tetragonal Li₂HgCl₄ in #121 / HSEsol / calculated lowest direct bandgap 4.41 eV / calculated electronic band gap E_g with SOC included 4.38 eV / theoretical density 3.45 g cm⁻³ / signed distance to the hull of all other phases (positive above) 34 meV/atom
ScHfBr4F2 in P-1 / HSE / calculated lowest direct bandgap 0.40 eV